DFT results

Q: What does RPBE give for the (100) surface of Ni3Cu2 (space group C2/m) (remark: relaxed again to a volume 9% larger than its try's)?
A: The adsorption energy of H by RPBE is -0.35 eV, the adsorption energy of OH by RPBE is -0.08 eV and the adsorption energy of H less that of OH by RPBE is -0.27 eV.

Q: What does RPBE give for a (011) slab of Ir3RhGe4 (space group Pm, No. 6)?
A: The adsorption energy of H by RPBE is -0.38 eV, the adsorption energy of S by RPBE is -0.79 eV and the adsorption energy of H less that of S by RPBE is 0.41 eV.

Q: What does RPBE give for a (001) slab of HfGeTe (space group P4/nmm, No. 129)?
A: The adsorption energy of H by RPBE is 0.84 eV, the adsorption energy of CH3 by RPBE is 1.78 eV and the adsorption energy of H less that of CH3 by RPBE is -0.94 eV.

Task: estimate the RPBE result for a (011) slab of NiCoAs2 (space group Pmma, No. 51) (slab: large).
Answer: adsorption energy of H by RPBE -0.05 eV, adsorption energy of O by RPBE 1.20 eV and adsorption energy of H less that of O by RPBE -1.25 eV

Q: What does RPBE give for a (110) slab of Bi8ZnNi7Mg8 (space group F-43m, No. 216) (remark: relaxed again to a volume 8% larger than its try's)?
A: The adsorption energy of H by RPBE is -0.37 eV.

Task: estimate the RPBE result for a (001) slab of SnIr2Te (space group Pmmn, No. 59) (slab: large).
Answer: adsorption energy of H by RPBE -0.44 eV, adsorption energy of S by RPBE -0.32 eV and adsorption energy of H less that of S by RPBE -0.12 eV

Task: estimate the RPBE result for the (001) surface of Ra3Pb2O3 (space group P4/nmm) (remark: relaxed again to a volume 8% larger than its try's).
Answer: adsorption energy of H by RPBE -0.44 eV

Task: estimate the RPBE result for a (01-18) slab of Bi2NiSc2 (space group R3m, No. 160) (remark: relaxed again to a volume 12% larger than its try's).
Answer: adsorption energy of H by RPBE -0.35 eV

Q: What does RPBE give for a (0001) slab of Al3Hf3C5 (space group P63/mmc, No. 194) (slab: large)?
A: The adsorption energy of H by RPBE is -0.78 eV.

Q: What does RPBE give for a (112) slab of GaCu6Ge (space group P4/mmm, No. 123)?
A: The adsorption energy of H by RPBE is -0.17 eV, the adsorption energy of S by RPBE is -0.93 eV and the adsorption energy of H less that of S by RPBE is 0.76 eV.

Q: What does RPBE give for a (0001) slab of BeRu3 (space group P63/mmc, No. 194) (slab: large)?
A: The adsorption energy of H by RPBE is -0.53 eV.

Task: estimate the RPBE result for the (010) surface of Cs2PtAu2 (space group Cmce) (slab: large) (remark: relaxed again to a b axis 11% longer than its try's).
Answer: adsorption energy of H by RPBE 0.05 eV, adsorption energy of CO by RPBE -0.96 eV and adsorption energy of H less that of CO by RPBE 1.02 eV

Task: estimate the RPBE result for a (10-11) slab of Pt3Ni5 (space group R-3m, No. 166).
Answer: adsorption energy of H by RPBE -0.44 eV, adsorption energy of OH by RPBE 0.11 eV and adsorption energy of H less that of OH by RPBE -0.55 eV

Q: What does RPBE give for the (111) surface of Ti4AgGa7Al4 (space group Immm)?
A: The adsorption energy of H by RPBE is -0.22 eV.

Q: What does RPBE give for the (010) surface of Ti2BO (space group Cmcm) (slab: large)?
A: The adsorption energy of H by RPBE is 0.21 eV.

Q: What does RPBE give for the (001) surface of Th2Ir2Pt4Ga (space group C2)?
A: The adsorption energy of H by RPBE is -0.27 eV, the adsorption energy of CH3 by RPBE is 1.16 eV and the adsorption energy of H less that of CH3 by RPBE is -1.43 eV.

Q: What does RPBE give for a (132) slab of Cu6Ni8Sb5 (space group I-4, No. 82) (slab: large)?
A: The adsorption energy of H by RPBE is -0.53 eV, the adsorption energy of CH3 by RPBE is 0.93 eV and the adsorption energy of H less that of CH3 by RPBE is -1.46 eV.

Q: What does RPBE give for a (100) slab of GaCo2Ge (space group P21, No. 4)?
A: The adsorption energy of H by RPBE is -0.04 eV.

Task: estimate the RPBE result for the (010) surface of Fe5Co9NiSi5 (space group Imm2).
Answer: adsorption energy of H by RPBE -0.58 eV, adsorption energy of OH by RPBE -0.09 eV and adsorption energy of H less that of OH by RPBE -0.48 eV

Task: estimate the RPBE result for the (001) surface of Mn3Pd5CuPb (space group C2/m).
Answer: adsorption energy of H by RPBE -0.05 eV

Task: estimate the RPBE result for a (100) slab of Co4NiAgS8 (space group F-43m, No. 216).
Answer: adsorption energy of H by RPBE -0.10 eV, adsorption energy of OH by RPBE 1.03 eV and adsorption energy of H less that of OH by RPBE -1.13 eV

Task: estimate the RPBE result for a (110) slab of Ga2RhCo (space group Fm-3m, No. 225).
Answer: adsorption energy of H by RPBE -0.18 eV

Task: estimate the RPBE result for a (001) slab of IrPd2AsTe2 (space group Pnma, No. 62) (slab: large).
Answer: adsorption energy of H by RPBE -0.13 eV, adsorption energy of S by RPBE 0.08 eV and adsorption energy of H less that of S by RPBE -0.21 eV

Task: estimate the RPBE result for a (111) slab of antiperovskite InNi3N (slab: large).
Answer: adsorption energy of H by RPBE -1.15 eV